Computed values

Compound & Symmetry & Case & Method & Remark & Result \\
\hline
ordered BiSbS1.5Te1.5 & P2/m, no. 10 & 2D slab, 1 ML & HISS & - & electron affinity (EA) 4.86 eV \\
Ti6PdSb (titanium palladium antimonide) & Pm-3, no. 200 & - & DFT (LDA) & - & calculated VBM–CBM gap 0.00 eV \\
LiCdBO3 & P-6 & Ga substituting for Cd, 1 in 6 & hybrid DFT (HSE06) & - & calculated maximum gap around the Fermi energy 3.391 eV; calculated highest occupied to lowest unoccupied eigenvalue gap 0.000 eV \\
Cr3AgO8 & P-1 & V substituting for Cr (6-fold site), 1 in 9 & DFT (r2SCAN) & - & total spin magnetic moment of the cell 8 μB; largest local spin magnetic moment μ_spin 2.411 μB \\
In3Al3P4Sb2 & P1, no. 1 & V_{P}⁰ (site 3 of 4), 48-atom supercell, elemental reference states & hybrid DFT (HSE06) & doubtful: it includes the strain energy of another functional's geometry & energy of formation 3.54 eV \\
Cd4STe3 & Pmm2 & Sb substituting for Cd (next to 4 Te), 1 in 16 & HISS & - & calculated maximum gap around the Fermi energy 0.701 eV; largest local spin magnetic moment μ_spin 0.375 μB \\
La3AuS6 (lanthanum gold sulfide) & P-1, no. 2 & (110) surface plane, 10.7 Å thick film & DFT (r2SCAN) & doubtful: the cells may differ in a second way, such as a distortion that only some of them made, so their differences needn't come from the stated change & E_surf 0.61 J m-2 \\
Hf2Nb2CN2 & Imm2, no. 44 & (100) surface plane, 11.0 Å thick film & DFT (r2SCAN) & - & ⟨dNN⟩ 2.153 Å; film thickness (nucleus to nucleus) 9.240 Å; closest atom–atom distance 2.067 Å \\
In4GaAs4Sb & Cm & (010) surface, 6.5 Å film & hybrid DFT (HSE06) & - & calculated direct band gap 1.262 eV \\
WAlO4 (tungsten aluminum oxide) & C2/m, no. 12 & - & MS0 & doubtful: it includes the strain energy of another functional's geometry & enthalpy of formation -2.59 eV atom⁻¹ \\
VCuAl & P4/nmm & (100) surface, 7.6 Å film & SCAN+rVV10 & doubtful: it includes the strain energy of another functional's geometry & E_surf 2.40 J m-2 \\
Sr2Pd3CuZn4 & P-4m2 & Au substituting for Zn (site 3 of 3), 25% Au & DFT (r2SCAN) & - & D(E) averaged from about 0.4 eV below to about 0.4 eV above EF 0.326 states/eV per atom \\
Sc-Pd-Sn-Pb compound Sc4Pd4SnPb & P4/m, no. 83 & - & LAK & - & D(E) averaged from about 0.4 eV below to about 0.4 eV above EF 0.462 states/eV per atom \\
clinopyroxene MgGeO3 & C2/c, no. 15 & Sn_{Ge}, 1/8 substitution & hybrid DFT (HSE06) & - & substitutional energy 1.35 eV \\
RbScIn2Cl6 (rubidium scandium indium chloride) & R3, no. 146 & V_{In}⁰ (site 2 of 2), 30-site supercell & DFT-PBEsol & - & total spin magnetic moment of the cell 1 μB; largest local spin magnetic moment μ_spin 0.338 μB \\
EuCoO3 (europium cobalt oxide) & Pnma, no. 62 & - & DFT (r2SCAN) & - & magnetic moment per atom 1.60 μB/atom \\
Fe-Rh-Pd compound Fe2RhPd & P4/mmm, no. 123 & Rh_{Fe}⁰, 32-site supercell & hybrid DFT (HSE06) & doubtful: the cells may be in different spin or electronic states, so their differences needn't come from the stated change & D(E) averaged from about 0.4 eV below to about 0.4 eV above EF 0.331 states/eV per atom; spin polarization near the Fermi level -4.42 %; total spin magnetic moment of the cell 3.584 μB \\
PtSSe & - & Te substituting for Se (site 3 of 4) in a sheet, 1 in 12 & HISS & - & calculated maximum gap around the Fermi energy 2.319 eV; calculated highest occupied to lowest unoccupied eigenvalue gap 2.319 eV \\
AgZnVO4 & I-4 & (100) surface, 5.1 Å film & hybrid DFT (HSE06) & - & calculated direct band gap 3.999 eV \\
CsMgTlF4 (cesium magnesium thallium fluoride) & I4mm, no. 107 & - & DFT (r2SCAN) & - & atomic volume 17.6 Å3/atom \\
Lu2ScAlO6 (lutetium scandium aluminum oxide) & R3, no. 146 & - & hybrid DFT (HSE06) & - & calculated maximum gap around the Fermi energy 5.842 eV; calculated highest occupied to lowest unoccupied eigenvalue gap 5.842 eV \\
In-Sn-Bi compound In3SnBi & C2/m, no. 12 & (001) surface plane, 10.6 Å thick film & DFT-PBEsol & - & vacuum work function 3.99 eV \\
RaCd2P2 (radium cadmium phosphide) & I4/mmm, no. 139 & V_{P}⁰, 25-site supercell & DFT-PBEsol & doubtful & total spin magnetic moment of the cell 0.002 μB; largest local spin magnetic moment μ_spin 0.000 μB \\
Ni5SnSe2 (nickel tin selenide) & I4/mmm, no. 139 & 2D slab, number of layers: 2 & hybrid DFT (HSE06) & - & D(E) averaged from about 0.2 eV below to about 0.2 eV above EF 0.406 states/eV per atom \\